Calculated properties

tetragonal Ba4SnP4 (space group P42/nmc, #137), Mössbauer signal from 119Sn nuclei by r2SCAN+rVV10 => δ(Sn) relative to CaSnO3 or SnO2 1.59 mm/s, tin quadrupole splitting Δ 0.00 mm/s, electric field gradient Vzz at Sn 0.021 ×10²¹ V/m², (Vxx − Vyy)/Vzz at the Sn site 0.00
tetragonal La5SnBi4 (space group I4/m, #87), Mössbauer signal from 119Sn nuclei by r2SCAN+rVV10 => δ(Sn) relative to CaSnO3 or SnO2 2.08 mm/s, tin quadrupole splitting Δ -0.36 mm/s, electric field gradient Vzz at Sn 4.38 ×10²¹ V/m², (Vxx − Vyy)/Vzz at the Sn site 0.00
rhombohedral MgRh4Sn2 (space group R-3m, #166), Mössbauer signal from 119Sn nuclei by r2SCAN => δ(Sn) relative to CaSnO3 or SnO2 1.40 mm/s, tin quadrupole splitting Δ -0.09 mm/s, electric field gradient Vzz at Sn 1.09 ×10²¹ V/m², (Vxx − Vyy)/Vzz at the Sn site 0.00
rhombohedral CuIn4SnS8 (space group R3m, #160), Mössbauer signal from 119Sn nuclei by r2SCAN => δ(Sn) relative to CaSnO3 or SnO2 2.58 mm/s, tin quadrupole splitting Δ 0.05 mm/s, electric field gradient Vzz at Sn -0.59 ×10²¹ V/m², (Vxx − Vyy)/Vzz at the Sn site 0.00
triclinic BaCaSn2Cl8 (space group P-1, #2), Mössbauer signal from 119Sn nuclei by r2SCAN+rVV10 => δ(Sn) relative to CaSnO3 or SnO2 3.99 mm/s, tin quadrupole splitting Δ 0.77 mm/s, electric field gradient Vzz at Sn -9.25 ×10²¹ V/m², (Vxx − Vyy)/Vzz at the Sn site 0.26
monoclinic La2SnSi (space group P21/m, #11), Mössbauer signal from 119Sn nuclei by r2SCAN => δ(Sn) relative to CaSnO3 or SnO2 1.92 mm/s, tin quadrupole splitting Δ 1.44 mm/s, electric field gradient Vzz at Sn -16.2 ×10²¹ V/m², (Vxx − Vyy)/Vzz at the Sn site 0.65
rhombohedral Cs3Np3SnSe8 (space group R-3m, #166), Mössbauer signal from 119Sn nuclei by r2SCAN+rVV10 => δ(Sn) relative to CaSnO3 or SnO2 2.77 mm/s, tin quadrupole splitting Δ 0.09 mm/s, electric field gradient Vzz at Sn -1.05 ×10²¹ V/m², (Vxx − Vyy)/Vzz at the Sn site 0.00
Sc2Pd4CuSn (space group R-3m), 119Sn Mössbauer spectrum by r2SCAN => δ(Sn) relative to CaSnO3 or SnO2 1.44 mm/s, tin quadrupole splitting Δ 0.04 mm/s, electric field gradient Vzz at Sn -0.45 ×10²¹ V/m², (Vxx − Vyy)/Vzz at the Sn site 0.00
monoclinic Sr2SnO2Se2 (space group C2/m, #12), Mössbauer signal from 119Sn nuclei by r2SCAN => δ(Sn) relative to CaSnO3 or SnO2 0.90 mm/s, tin quadrupole splitting Δ 1.97 mm/s, electric field gradient Vzz at Sn -23.8 ×10²¹ V/m², (Vxx − Vyy)/Vzz at the Sn site 0.01
chalcopyrite zinc tin diarsenide (space group I-42d, #122), Mössbauer signal from 119Sn nuclei by r2SCAN+rVV10 => δ(Sn) relative to CaSnO3 or SnO2 1.80 mm/s, tin quadrupole splitting Δ -0.03 mm/s, electric field gradient Vzz at Sn 0.39 ×10²¹ V/m², (Vxx − Vyy)/Vzz at the Sn site 0.00
tetragonal Zr4SnGe (space group P4/mcc, #124), Mössbauer signal from 119Sn nuclei by r2SCAN => δ(Sn) relative to CaSnO3 or SnO2 1.73 mm/s, tin quadrupole splitting Δ -1.48 mm/s, electric field gradient Vzz at Sn 17.9 ×10²¹ V/m², (Vxx − Vyy)/Vzz at the Sn site 0.00
orthorhombic Ba3Al2SnSi (space group Imm2, #44), Mössbauer signal from 119Sn nuclei by r2SCAN => δ(Sn) relative to CaSnO3 or SnO2 1.86 mm/s, tin quadrupole splitting Δ 0.33 mm/s, electric field gradient Vzz at Sn -3.76 ×10²¹ V/m², (Vxx − Vyy)/Vzz at the Sn site 0.56